DFT results

## Na2TiMo2O9 (P3c1)
r2SCAN, at 0 K, by one route results
spontaneous polarization: 77.3 μC/cm2

## TaSi2 (I4/mmm)
DFT-r2SCAN results
solar absorption efficiency of a flat surface: 47 %
quasi-static Q_LSPR (−ε_1/ε_2) at 633 nm: 0.00
R at 633 nm: 48 %
reflectivity difference ΔR between polarisations at λ = 633 nm: 11 points
ω_p,mid/ω_p,max (principal values): 1

## B2 C2 Ti3 (R-3m, No. 166)
DFT-r2SCAN results
formation energy: -1.03 eV/atom

## SrCd2Sb2 (P-3m1)
r2SCAN+rVV10 results
electron DOS mass: 0.36 m0
electron effective mass in the lightest direction: 0.09 m0
largest principal value of the conduction-band effective mass tensor: 2.34 m0
energy separation to the next conduction band at the CBM: 1.18 eV
hole density-of-states effective mass: 0.55 m0
hole effective mass in the lightest direction: 0.24 m0

## As2 Cu2 Li2 Y1 (R-3m, No. 166)
DFT-PBEsol results
mean atomic volume: 15.3 Å³/atom

## LBO (lithium triborate) (Pna2₁, No. 33)
DD-r2SCANH results
calculated band gap E_g: 10.78 eV
measured: band gap = 7.78 eV (298 K, direct)

## Cl1 Ge1 Si1 (P-3m1, No. 164)
r2SCAN+rVV10 results
CBM effective mass: 0.33 m0

## B2 Mn1 Mo1 (Amm2, No. 38)
DFT-r2SCAN results
shear modulus: 191.3 GPa
Young's modulus of elasticity: 459 GPa